DFT results

S1 Ti3 (space group Cmcm) by MS-B86bl (remark: doubtful: it includes the strain energy of another functional's geometry) => formation energy from the elements -0.81 eV/atom
O1-NiO₂ by EV93 (remark: doubtful) => directional harmonic mean hole mass ⟨1/mh*⟩⁻¹ 3.442 m₀